beta-Ga2O3 (C2/m), Fe on Ga's site next to Zn on Ga's site, charge +2, spin 3, on the Ga site with 4 O at a mean 1.84 Å and the Ga site with 6 O at a mean 2.00 Å, about C1 symmetry, nucleus: Fe with 6 O at 1.78 to 2.16 Å, part of the defect and with the most spin by r²SCAN on HSE06 geometries (remark: transition-metal guests' couplings missed their lab check; the ground state is unsure; the orbital term is left out, and may be large) → isotropic component of the ⁵⁷Fe A tensor -8.86 MHz, ⁵⁷Fe dipolar hyperfine parameter A_dip (A∥ = A_iso + 2A_dip) 2.49 MHz
wurtzite GaN (P63mc, no. 186), Fe_Ga–N_i pair, charge +1, spin 5/2, about C1 symmetry, nucleus: Fe with 5 N at 1.90 to 2.03 Å, part of the defect and with the most spin by r²SCAN on HSE06 geometries (remark: transition-metal guests' couplings missed their lab check; a state with opposed spins is lower; not HSE06's ground state; the orbital term is left out, and may be large) → isotropic component of the ⁵⁷Fe A tensor -7.83 MHz, ⁵⁷Fe dipolar hyperfine parameter A_dip (A∥ = A_iso + 2A_dip) 2.39 MHz